{"formula": "isolated neutral Ni–Pt atom pair", "case": "lowest state found, E(AB) − E(A) − E(B)", "xc": "scalar-relativistic Hartree-Fock", "remark": "not checked against measurements", "pair interaction energy at an interatomic distance of 0.35 Å [eV]": 7709.9, "pair interaction energy at an interatomic distance of 0.4 Å [eV]": 5220.2, "pair interaction energy at an interatomic distance of 0.45 Å [eV]": 3663.7, "pair interaction energy at an interatomic distance of 0.5 Å [eV]": 2637.9, "pair interaction energy at an interatomic distance of 0.6 Å [eV]": 1401.5, "pair interaction energy at an interatomic distance of 0.7 Å [eV]": 760.0}
{"formula": "isolated neutral As–In atom pair", "case": "lowest state found, E(AB) − E(A) − E(B)", "xc": "scalar-relativistic r2SCAN", "remark": "not checked against measurements", "pair interaction energy at an interatomic distance of 1.3 Å [eV]": 44.68, "pair interaction energy at an interatomic distance of 1.4 Å [eV]": 28.62, "pair interaction energy at an interatomic distance of 1.5 Å [eV]": 18.17, "pair interaction energy at an interatomic distance of 1.6 Å [eV]": 11.28, "pair interaction energy at an interatomic distance of 1.8 Å [eV]": 3.683, "pair interaction energy at an interatomic distance of 2 Å [eV]": 0.496}
{"formula": "an isolated pair of neutral Sr and Ir atoms", "case": "lowest electronic state found, relative to the separate atoms", "xc": "scalar-relativistic Hartree-Fock", "remark": "not checked against measurements; lacks spin-orbit coupling, which matters here", "pair interaction energy at an interatomic distance of 1.1 Å [eV]": 146.5, "pair interaction energy at an interatomic distance of 1.2 Å [eV]": 92.06, "pair interaction energy at an interatomic distance of 1.3 Å [eV]": 58.10, "pair interaction energy at an interatomic distance of 1.4 Å [eV]": 36.61, "pair interaction energy at an interatomic distance of 1.5 Å [eV]": 22.99, "pair interaction energy at an interatomic distance of 1.6 Å [eV]": 14.45}
{"formula": "an isolated pair of neutral Be and Ni atoms", "case": "lowest electronic state found, relative to the separate atoms", "xc": "scalar-relativistic CCSD(T)", "remark": "not checked against measurements", "pair interaction energy at an interatomic distance of 0.1 Å [eV]": 8025.5, "pair interaction energy at an interatomic distance of 0.125 Å [eV]": 5603.8, "pair interaction energy at an interatomic distance of 0.15 Å [eV]": 4092.4, "pair interaction energy at an interatomic distance of 0.2 Å [eV]": 2349.5, "pair interaction energy at an interatomic distance of 0.25 Å [eV]": 1439.8, "pair interaction energy at an interatomic distance of 0.3 Å [eV]": 932.4}
{"formula": "isolated neutral Cu–Xe atom pair", "case": "lowest state found, E(AB) − E(A) − E(B)", "xc": "scalar-relativistic LDA", "remark": "not checked against measurements", "pair interaction energy at an interatomic distance of 0.7 Å [eV]": 727.5, "pair interaction energy at an interatomic distance of 0.8 Å [eV]": 438.7, "pair interaction energy at an interatomic distance of 0.9 Å [eV]": 264.6, "pair interaction energy at an interatomic distance of 1 Å [eV]": 161.6, "pair interaction energy at an interatomic distance of 1.1 Å [eV]": 100.7, "pair interaction energy at an interatomic distance of 1.2 Å [eV]": 63.97}
{"formula": "isolated neutral Co–Te atom pair", "case": "lowest state found, E(AB) − E(A) − E(B)", "xc": "scalar-relativistic ωB97M-V", "remark": "not checked against measurements", "pair interaction energy at an interatomic distance of 2.2 Å [eV]": -2.011}
{"formula": "isolated neutral Na–K atom pair", "case": "lowest state found, E(AB) − E(A) − E(B)", "xc": "scalar-relativistic CCSD(T)", "remark": "not checked against measurements", "pair interaction energy at an interatomic distance of 0.9 Å [eV]": 85.25, "pair interaction energy at an interatomic distance of 1 Å [eV]": 60.86, "pair interaction energy at an interatomic distance of 1.1 Å [eV]": 43.51, "pair interaction energy at an interatomic distance of 1.2 Å [eV]": 30.55, "pair interaction energy at an interatomic distance of 1.3 Å [eV]": 21.11, "pair interaction energy at an interatomic distance of 1.4 Å [eV]": 14.49}
{"formula": "isolated neutral Ne–Cr atom pair", "case": "lowest state found, E(AB) − E(A) − E(B)", "xc": "scalar-relativistic MP2", "remark": "not checked against measurements", "pair interaction energy at an interatomic distance of 2.6 Å [eV]": 0.172, "pair interaction energy at an interatomic distance of 2.8 Å [eV]": 0.104}
{"formula": "isolated neutral Ar–Br atom pair", "case": "lowest state found, E(AB) − E(A) − E(B)", "xc": "scalar-relativistic MP2", "remark": "not checked against measurements", "pair interaction energy at an interatomic distance of 2.6 Å [eV]": 0.342, "pair interaction energy at an interatomic distance of 2.8 Å [eV]": 0.133, "pair interaction energy at an interatomic distance of 3 Å [eV]": 0.036}
{"formula": "isolated neutral He–I atom pair", "case": "lowest state found, E(AB) − E(A) − E(B)", "xc": "scalar-relativistic r2SCAN", "remark": "not checked against measurements", "pair interaction energy at an interatomic distance of 0.8 Å [eV]": 62.82, "pair interaction energy at an interatomic distance of 0.9 Å [eV]": 40.34, "pair interaction energy at an interatomic distance of 1 Å [eV]": 26.61, "pair interaction energy at an interatomic distance of 1.1 Å [eV]": 18.09, "pair interaction energy at an interatomic distance of 1.2 Å [eV]": 12.60, "pair interaction energy at an interatomic distance of 1.3 Å [eV]": 8.937}
{"formula": "isolated neutral Tc–Sn atom pair", "case": "lowest state found, E(AB) − E(A) − E(B)", "xc": "scalar-relativistic r2SCAN", "remark": "not checked against measurements", "pair interaction energy at an interatomic distance of 0.8 Å [eV]": 599.5, "pair interaction energy at an interatomic distance of 0.9 Å [eV]": 370.6, "pair interaction energy at an interatomic distance of 1 Å [eV]": 238.9}
{"formula": "isolated neutral V–Zr atom pair", "case": "lowest state found, E(AB) − E(A) − E(B)", "xc": "scalar-relativistic CCSD(T)", "remark": "not checked against measurements", "pair interaction energy at an interatomic distance of 0.9 Å [eV]": 178.9, "pair interaction energy at an interatomic distance of 1 Å [eV]": 108.6, "pair interaction energy at an interatomic distance of 1.1 Å [eV]": 65.37, "pair interaction energy at an interatomic distance of 1.2 Å [eV]": 38.90, "pair interaction energy at an interatomic distance of 1.3 Å [eV]": 22.32, "pair interaction energy at an interatomic distance of 1.4 Å [eV]": 11.96}
{"formula": "isolated neutral Li–Ge atom pair", "case": "lowest state found, E(AB) − E(A) − E(B)", "xc": "scalar-relativistic CCSD(T)", "remark": "not checked against measurements", "pair interaction energy at an interatomic distance of 1.3 Å [eV]": 7.046, "pair interaction energy at an interatomic distance of 1.4 Å [eV]": 4.912, "pair interaction energy at an interatomic distance of 1.5 Å [eV]": 3.101, "pair interaction energy at an interatomic distance of 1.6 Å [eV]": 1.613, "pair interaction energy at an interatomic distance of 1.8 Å [eV]": -0.272, "pair interaction energy at an interatomic distance of 2 Å [eV]": -1.207}
{"formula": "an isolated pair of neutral He and Sb atoms", "case": "lowest electronic state found, relative to the separate atoms", "xc": "scalar-relativistic Hartree-Fock", "remark": "not checked against measurements", "pair interaction energy at an interatomic distance of 1.4 Å [eV]": 5.895, "pair interaction energy at an interatomic distance of 1.5 Å [eV]": 4.578, "pair interaction energy at an interatomic distance of 1.6 Å [eV]": 3.732, "pair interaction energy at an interatomic distance of 1.8 Å [eV]": 2.752, "pair interaction energy at an interatomic distance of 2 Å [eV]": 1.662, "pair interaction energy at an interatomic distance of 2.2 Å [eV]": 0.993}
{"formula": "isolated neutral Ar–Cd atom pair", "case": "lowest state found, E(AB) − E(A) − E(B)", "xc": "scalar-relativistic ωB97M-V", "remark": "not checked against measurements", "pair interaction energy at an interatomic distance of 0.7 Å [eV]": 544.7, "pair interaction energy at an interatomic distance of 0.8 Å [eV]": 326.2, "pair interaction energy at an interatomic distance of 0.9 Å [eV]": 203.4, "pair interaction energy at an interatomic distance of 1 Å [eV]": 132.5, "pair interaction energy at an interatomic distance of 1.1 Å [eV]": 89.14, "pair interaction energy at an interatomic distance of 1.2 Å [eV]": 61.16}
{"formula": "an isolated pair of neutral Be and Ti atoms", "case": "lowest electronic state found, relative to the separate atoms", "xc": "scalar-relativistic Hartree-Fock", "remark": "not checked against measurements", "pair interaction energy at an interatomic distance of 2.2 Å [eV]": 0.779}
{"formula": "isolated neutral Rh–W atom pair", "case": "lowest state found, E(AB) − E(A) − E(B)", "xc": "scalar-relativistic ωB97M-V", "remark": "not checked against measurements", "pair interaction energy at an interatomic distance of 0.9 Å [eV]": 381.3, "pair interaction energy at an interatomic distance of 1 Å [eV]": 226.7}
{"formula": "an isolated pair of neutral V and Tc atoms", "case": "lowest electronic state found, relative to the separate atoms", "xc": "scalar-relativistic r2SCAN", "remark": "not checked against measurements; r2SCAN's free V atom has a configuration that isn't the lowest in CCSD(T); r2SCAN's free Tc atom has a configuration that isn't the lowest in CCSD(T)", "pair interaction energy at an interatomic distance of 1.5 Å [eV]": -0.214, "pair interaction energy at an interatomic distance of 1.6 Å [eV]": -2.551}
{"formula": "isolated neutral H–He atom pair", "case": "lowest state found, E(AB) − E(A) − E(B)", "xc": "scalar-relativistic r2SCAN", "remark": "not checked against measurements", "pair interaction energy at an interatomic distance of 0.6 Å [eV]": 6.125, "pair interaction energy at an interatomic distance of 0.7 Å [eV]": 4.418, "pair interaction energy at an interatomic distance of 0.8 Å [eV]": 3.271, "pair interaction energy at an interatomic distance of 0.9 Å [eV]": 2.441, "pair interaction energy at an interatomic distance of 1 Å [eV]": 1.824, "pair interaction energy at an interatomic distance of 1.1 Å [eV]": 1.362}
{"formula": "isolated neutral Mo–Ba atom pair", "case": "lowest state found, E(AB) − E(A) − E(B)", "xc": "scalar-relativistic Hartree-Fock", "remark": "not checked against measurements", "pair interaction energy at an interatomic distance of 2.4 Å [eV]": 2.786, "pair interaction energy at an interatomic distance of 2.6 Å [eV]": 1.659}
{"formula": "isolated neutral Xe–Hg atom pair", "case": "lowest state found, E(AB) − E(A) − E(B)", "xc": "scalar-relativistic r2SCAN", "remark": "not checked against measurements", "pair interaction energy at an interatomic distance of 1.5 Å [eV]": 48.11, "pair interaction energy at an interatomic distance of 1.6 Å [eV]": 33.38, "pair interaction energy at an interatomic distance of 1.8 Å [eV]": 16.58, "pair interaction energy at an interatomic distance of 2 Å [eV]": 8.560, "pair interaction energy at an interatomic distance of 2.2 Å [eV]": 4.576, "pair interaction energy at an interatomic distance of 2.4 Å [eV]": 2.499}
{"formula": "isolated neutral Mg–W atom pair", "case": "lowest state found, E(AB) − E(A) − E(B)", "xc": "scalar-relativistic PBE0", "remark": "not checked against measurements; lacks spin-orbit coupling, which matters here", "pair interaction energy at an interatomic distance of 0.9 Å [eV]": 165.0, "pair interaction energy at an interatomic distance of 1 Å [eV]": 108.7, "pair interaction energy at an interatomic distance of 1.1 Å [eV]": 72.31, "pair interaction energy at an interatomic distance of 1.2 Å [eV]": 47.70, "pair interaction energy at an interatomic distance of 1.3 Å [eV]": 31.81, "pair interaction energy at an interatomic distance of 1.4 Å [eV]": 21.74}
{"formula": "isolated neutral Ti–Mn atom pair", "case": "lowest state found, E(AB) − E(A) − E(B)", "xc": "scalar-relativistic LDA", "remark": "not checked against measurements", "pair interaction energy at an interatomic distance of 0.5 Å [eV]": 1019.0, "pair interaction energy at an interatomic distance of 0.6 Å [eV]": 521.0, "pair interaction energy at an interatomic distance of 0.7 Å [eV]": 273.1, "pair interaction energy at an interatomic distance of 0.8 Å [eV]": 148.2, "pair interaction energy at an interatomic distance of 0.9 Å [eV]": 82.21, "pair interaction energy at an interatomic distance of 1 Å [eV]": 44.90}
{"formula": "homonuclear pair of neutral cesium atoms in isolation", "case": "lowest state found, E(AB) − E(A) − E(B)", "xc": "scalar-relativistic CCSD(T)", "remark": "not checked against measurements", "pair interaction energy at an interatomic distance of 1.5 Å [eV]": 75.31, "pair interaction energy at an interatomic distance of 1.6 Å [eV]": 56.59, "pair interaction energy at an interatomic distance of 1.8 Å [eV]": 30.84, "pair interaction energy at an interatomic distance of 2 Å [eV]": 17.09, "pair interaction energy at an interatomic distance of 2.2 Å [eV]": 9.543, "pair interaction energy at an interatomic distance of 2.4 Å [eV]": 5.335}
{"formula": "an isolated pair of neutral Cu and Hg atoms", "case": "lowest electronic state found, relative to the separate atoms", "xc": "scalar-relativistic Hartree-Fock", "remark": "not checked against measurements", "pair interaction energy at an interatomic distance of 2.4 Å [eV]": 0.647}
{"formula": "an isolated pair of neutral S and Ni atoms", "case": "lowest electronic state found, relative to the separate atoms", "xc": "scalar-relativistic Hartree-Fock", "remark": "not checked against measurements", "pair interaction energy at an interatomic distance of 0.2 Å [eV]": 8536.5, "pair interaction energy at an interatomic distance of 0.25 Å [eV]": 5344.5, "pair interaction energy at an interatomic distance of 0.3 Å [eV]": 3493.1, "pair interaction energy at an interatomic distance of 0.35 Å [eV]": 2352.4, "pair interaction energy at an interatomic distance of 0.4 Å [eV]": 1627.1, "pair interaction energy at an interatomic distance of 0.45 Å [eV]": 1164.5}
{"formula": "isolated neutral Fe–Ir atom pair", "case": "lowest state found, E(AB) − E(A) − E(B)", "xc": "scalar-relativistic LDA", "remark": "not checked against measurements; lacks spin-orbit coupling, which matters here", "pair interaction energy at an interatomic distance of 1 Å [eV]": 133.4, "pair interaction energy at an interatomic distance of 1.1 Å [eV]": 76.91, "pair interaction energy at an interatomic distance of 1.2 Å [eV]": 43.06, "pair interaction energy at an interatomic distance of 1.3 Å [eV]": 22.93, "pair interaction energy at an interatomic distance of 1.4 Å [eV]": 11.09, "pair interaction energy at an interatomic distance of 1.5 Å [eV]": 4.213}
{"formula": "isolated neutral Ne–Y atom pair", "case": "lowest state found, E(AB) − E(A) − E(B)", "xc": "scalar-relativistic MP2", "remark": "not checked against measurements", "pair interaction energy at an interatomic distance of 0.7 Å [eV]": 273.5, "pair interaction energy at an interatomic distance of 0.8 Å [eV]": 164.1, "pair interaction energy at an interatomic distance of 1.1 Å [eV]": 46.17, "pair interaction energy at an interatomic distance of 1.2 Å [eV]": 31.30, "pair interaction energy at an interatomic distance of 1.3 Å [eV]": 21.08, "pair interaction energy at an interatomic distance of 1.4 Å [eV]": 14.08}
{"formula": "isolated neutral B–W atom pair", "case": "lowest state found, E(AB) − E(A) − E(B)", "xc": "scalar-relativistic ωB97M-V", "remark": "not checked against measurements; lacks spin-orbit coupling, which matters here", "pair interaction energy at an interatomic distance of 0.7 Å [eV]": 188.1, "pair interaction energy at an interatomic distance of 0.8 Å [eV]": 110.5, "pair interaction energy at an interatomic distance of 0.9 Å [eV]": 65.39, "pair interaction energy at an interatomic distance of 1 Å [eV]": 38.91, "pair interaction energy at an interatomic distance of 1.1 Å [eV]": 22.82, "pair interaction energy at an interatomic distance of 1.2 Å [eV]": 12.92}
{"formula": "isolated neutral Al–Nb atom pair", "case": "lowest state found, E(AB) − E(A) − E(B)", "xc": "scalar-relativistic ωB97M-V", "remark": "not checked against measurements", "pair interaction energy at an interatomic distance of 1.1 Å [eV]": 68.00, "pair interaction energy at an interatomic distance of 1.2 Å [eV]": 43.99, "pair interaction energy at an interatomic distance of 1.3 Å [eV]": 28.51, "pair interaction energy at an interatomic distance of 1.4 Å [eV]": 18.60, "pair interaction energy at an interatomic distance of 1.5 Å [eV]": 11.98, "pair interaction energy at an interatomic distance of 1.6 Å [eV]": 7.488}
{"formula": "homonuclear pair of neutral mercury atoms in isolation", "case": "lowest state found, E(AB) − E(A) − E(B)", "xc": "scalar-relativistic CCSD(T)", "remark": "not checked against measurements", "pair interaction energy at an interatomic distance of 0.45 Å [eV]": 8314.2, "pair interaction energy at an interatomic distance of 0.9 Å [eV]": 629.1, "pair interaction energy at an interatomic distance of 1 Å [eV]": 399.5, "pair interaction energy at an interatomic distance of 1.1 Å [eV]": 259.9, "pair interaction energy at an interatomic distance of 1.2 Å [eV]": 170.6, "pair interaction energy at an interatomic distance of 1.3 Å [eV]": 113.7}
{"formula": "an isolated pair of neutral Y and La atoms", "case": "lowest electronic state found, relative to the separate atoms", "xc": "scalar-relativistic Hartree-Fock", "remark": "not checked against measurements", "pair interaction energy at an interatomic distance of 1.4 Å [eV]": 63.20, "pair interaction energy at an interatomic distance of 1.5 Å [eV]": 43.74, "pair interaction energy at an interatomic distance of 1.6 Å [eV]": 30.41, "pair interaction energy at an interatomic distance of 1.8 Å [eV]": 14.70, "pair interaction energy at an interatomic distance of 2 Å [eV]": 6.941, "pair interaction energy at an interatomic distance of 2.2 Å [eV]": 3.100}